Simulation summary

- amorphous Ga-Zn oxide (Ga:Zn = 1:1), Zn atom (bonded to 4 O; 3.61 Å from the defect) at interstitial H (charge -1; as H on metal; nearest metals Zn at 1.7 Å, Zn at 1.8 Å, Zn at 2.3 Å, Zn at 2.4 Å and Zn at 2.7 Å): DFT-r2SCAN (remark: such values missed their lab check; a learned potential made the glass; usually not the lowest form at this charge; includes a lasting rearrangement of the glass) ⁶⁷Zn NQCC (C_Q) -18.7 MHz, EFG asymmetry parameter η 0.71
- monoclinic hafnium oxide, substitutional C on the O site complexed with a vacant O site, at O sites with 3 Hf neighbors (average 2.08 Å) and 3 Hf neighbors (average 2.08 Å), spin moment 1 μB in the +3 charge state and 0 μB in the +2 charge state, with the +2 charge state in a metastable structure: HISS (remark: it has rearranged away from the named sites; one charge is never the lowest (negative U); such values missed their lab check) vertical emission energy for radiative electron capture at charge state +3 1.86 eV, vertical optical transition energy for electron ionization at q = +2 4.37 eV
- ordered Hf0.5Zr0.5O2 (No. 7), N at an interstitial site, total magnetization (μB): 1 for q = -2, 0 for q = -3: DFT-HSE06 (remark: one charge is never the lowest (negative U); the same atoms are lower as another defect; such barriers missed their lab check, and real ones can be far lower) classical barrier to electron trapping by the defect in charge state -2, from configuration-coordinate curves 0.22 eV, ΔEb for e⁻ capture (Marcus), initial charge state -2 0.26 eV
- reaction Co(EtCp)2(g) + 28/3 O3(g) → Co(s) + 14 CO2(g) + 9 H2(g): ωB97M(2) with measured sublimation enthalpies (remark: the same calculation in ωB97M-V missed its lab check) reaction enthalpy at 298 K -73.88 eV
- Pt2Si (diplatinum silicide) (No. 139), free-standing 0.61 nm thick (112) film, number of atomic layers N = 3: PBEsol on rescaled r²SCAN geometries g(EF), electronic density of states per atom at the Fermi level 0.226 states/(eV atom)
- Si/Ti-terminated Ti5Si3(0001) with one outermost Si atom replaced by Rh: r²SCAN+rVV10 on rescaled rev-vdW-DF2 geometries (remark: the same calculation in rev-vdW-DF2 missed its lab check on pure metals; the slab may have a lower magnetic state) Rh_Si defect formation energy with chemical potentials from solid Rh and solid Si 0.82 eV, E_seg (vs. equivalent site 5.1 Å deep, negative when this site is preferred) -0.38 eV
- clean InP(110) slab, C atom (in C2H6In; bonded to 3 H and In; C-In 2.17 Å) of reacted InMe3 (split into C2H6In (on In and P) and CH3 (on P)), surface coverage 0.68 nm⁻²: PBEsol ΔSCF on r²SCAN+rVV10 geometries (remark: its lab check passed, but had no case like this; other products may be lower) C 1s BE (vs. E_vac of the adsorbate-free surface, one-point calibration to experiment) 288.11 eV
- surface step H2* → 2 H* over mixed Al/Co-terminated CoAl(110) carrying 7.7 Cl per nm², in-plane cell area 0.91 nm²: harmonic transition-state theory on RPBE//rev-vdW-DF2 (remark: the program warned about an electronic state) log10 of the reverse reaction rate per site in s⁻¹ at unit coverages and 300 °C -4.4, log10 of the reactive sticking probability at 300 °C, assuming no blocking by the layer -14.2
- α-germanium, substitutional Hg dopant, at the measured lattice, charge -1, spin 1/2, about Cs symmetry, nucleus: Ge with 3 Ge at 2.42 to 2.44 Å and 1 Hg at 2.59 Å, with the most spin: DFT-HSE06 (remark: probably depends on the cell's size; sensitive to the k-mesh; the isotropic part lacks core polarization) ⁷³Ge A-tensor principal component with the smallest absolute value -26.7 MHz, ⁷³Ge principal hyperfine coupling constant of intermediate magnitude -27.0 MHz, ⁷³Ge principal hyperfine coupling constant (largest in magnitude) -63.7 MHz
- gas-phase reaction MoOCl3 + HCOOH → MoO(HCOO)Cl2 + HCl: ωB97M-V//ωB97X-D3(BJ) (remark: this method missed its lab check on activation energies) 298 K activation enthalpy for the doublet channel measured from the separated-reactant asymptote -13.0 kJ/mol
- TiTaN2 (No. 141), Zn diffusing interstitially, alloy with an ordered atomic arrangement: DFT-r2SCAN (remark: not checked against measurements) Em along [100] 0.84 eV, barrier to long-range 3D migration 0.92 eV, formation energy of the highest transition state for Zn migration, referenced to bulk Zn 9.47 eV
- the gas-phase protolysis Ru(Me-amd)2(CO)2 + HI → Ru(Me-amd)I(CO)2 + HMe-amd, HMe-amd: N,N'-dimethylacetamidine, Me-amd: N,N'-dimethylacetamidinate: ωB97M-V//ωB97X-D3(BJ) κ_Eckart (highest TS, 100 °C) 1, κ_Eckart (highest TS, 200 °C) 1, κ_Eckart (highest TS, 300 °C) 1, κ_Eckart (highest TS, 400 °C) 1